First-principles data

## NbO<sub>4</sub>Pb<sub>2</sub> in I4/mmm
GGA-PBEsol results
remark: without LO-TO splitting
top zone-centre optical mode: 541 cm-1